Simulation summary

HSE06 gives indium on the copper site in stannite CZGSe (space group I-42m, tetragonal) (1/10 substitution) a calculated HOMO-LUMO gap of 0.000 eV.

LDA predicts that the (100) surface of BeZn3S4 (space group I-42m) (7.8 Å film) has an ionization potential of 6.42 eV.

HSE06 gives Cd3InIr2Sr4 (space group Cm, monoclinic) a mean atomic volume of 29.0 Å³ per atom.

r2SCAN gives the (010) surface of MgCdHgS3 (space group Imm2) (10.3 Å film) an electron affinity of 4.27 eV.

r2SCAN gives a neutral lanthanum monovacancy in As4La2Ni3Pd (space group P-4m2, tetragonal) (simulation box of 30 atoms) an average displacement of first-nearest-neighbor atoms away from the defect site of -0.021 Å and a maximum host-atom displacement of 0.074 Å.

HSE06 predicts that a (10-11) film of Cr2Pd2C (about 7 Å thick (on the ordered crystal's own axes), with Fe for the outermost Cr) has a D(E) averaged from about 0.2 eV below to about 0.2 eV above EF of 0.365 states/eV per atom, a spin polarization near the Fermi level of 12.92 % and a maximum site-projected spin moment of 2.959 μB.

LDA predicts that Cd2S5Se3Te2Zn8 (space group C2, monoclinic) (remark: doubtful: it includes the strain energy of another functional's geometry) has a formation energy from the elements of -0.63 eV atom⁻¹.

PBEsol gives Pb substituting for Al (next to 7 Al, 3 Ir and 1 Ti) in TiIr2Al8 (space group Immm) (4.17% Pb) (remark: doubtful: the average over energy may be far from the value at the Fermi level itself, and can even change the other way) a D(E) averaged from about 0.4 eV below to about 0.4 eV above EF of 0.304 states/eV per atom.

HSE06 gives copper on the cobalt site in BaCoGa4 (space group Pmma, orthorhombic) (1/4 substitution) a substitution energy of -0.26 eV.

HSE06 gives the (010) surface of Pd4Ni2Ge2Si (space group Amm2) (5.4 Å film) (remark: doubtful: it includes the strain energy of another functional's geometry) a surface energy σ of 1.67 J/m2.

LDA predicts that neutral antimony on the indium site (site 3 of 6) in As7Ga2In6Sb (space group Cm, monoclinic) (simulation box of 48 atoms) (remark: doubtful) has a net spin magnetic moment per cell of 0.268 μB and a maximum site-projected spin moment of 0.041 μB.

r2SCAN gives CGaTi3 (space group C2/m, monoclinic) a lattice constant a of 10.66 Å, a unit cell dimension b of 3.112 Å and a c of 8.845 Å.